Computed values

Crystal; Symmetry; Functional; Shear modulus [GPa]; E [GPa]; measured
orthorhombic NaSr5Ge5N2; Pmmn, orthorhombic; r2SCAN; 30; 74; -
orthorhombic barium gallium nitride Ba3Ga2N4; Pnna, orthorhombic; r2SCAN+rVV10; 33; 88; -
Bi2Sn4Se7; C2/m; r2SCAN+rVV10; 20; 51; -
rhombohedral calcium titanium oxide CaTiO3; R-3, rhombohedral; r2SCAN+U; 67; 174; CaTiO3 (perovskite, Pnma): shear modulus 104 GPa
hexagonal rhodium bismuth antimonide Rh2BiSb; P-6m2, hexagonal; PBEsol; 51; 137; -
α-Cu3(AsO4)2; P2_1/c, monoclinic; r2SCAN; 50; 129; -
tetragonal scandium titanium nitride Sc4TiN5; I4/m, tetragonal; r2SCAN; 179; 426; -
monoclinic calcium zinc germanide Ca2ZnGe2; C2/m, monoclinic; r2SCAN; 41; 99; -
Ni5(PO4)4; P-1; r2SCAN; 59; 145; -
hexagonal zirconium niobium nitride ZrNbN2; P6_3/mmc, hexagonal; r2SCAN; 135; 351; -
tetragonal Sc5Pt2Bi intermetallic; I4/mcm, tetragonal; r2SCAN; 17; 46; -
WSi15N32; R-3; r2SCAN; 331; 751; -
tetragonal vanadium antimonide V2Sb; I4/mmm, tetragonal; PBEsol; 40; 108; -
orthorhombic Cd5Te4S; Imm2, orthorhombic; r2SCAN+rVV10; 14; 38; -
orthorhombic Zn2NCl; Pna2_1, orthorhombic; r2SCAN+rVV10; 27; 69; -
orthorhombic zirconium titanium boride ZrTiB2; Amm2, orthorhombic; r2SCAN; 150; 356; -
tetragonal TmIn2Sn intermetallic; P4/mmm, tetragonal; r2SCAN; 21; 58; -
orthorhombic LiHgAsO4; Pnma, orthorhombic; r2SCAN; 15; 42; -
WMnP2; P21/m; r2SCAN; 106; 243; -
Zr2CS MAX phase; P63/mmc; r2SCAN; 120; 293; -
rhombohedral Th3Rh7Be2 intermetallic; R-3m, rhombohedral; r2SCAN; 38; 107; -
B33 ZrNi; Cmcm, orthorhombic; r2SCAN; 39; 108; -
SrP2; P21/c; r2SCAN; 27; 67; -
Nb12InSn3; Pmmm; PBEsol; 31; 88; -